Simulation summary

## RaSb2O6 (space group P-31m), Ge substituting for Sb, 1 in 12
LDA results
net spin moment of the cell: 1.003 μB
largest spin moment on one atom: 0.110 μB